DFT results

Within r2SCAN+rVV10, SnGe3O4 [#1] ((001) biaxial strain, ε = +1.5%) is found to have a theoretical smallest direct gap of 2.003 eV.
Within HISS+SOC, BNbO4 [#216] is found to have a theoretical smallest direct gap of 7.167 eV.
MgZn5O6 [#164] (3 GPa) was studied in HSEsol, where its theoretical smallest direct gap equals 3.204 eV.
Within DFT (PBEsol), K2PtCl4 [#123] is found to have a theoretical smallest direct gap of 1.841 eV.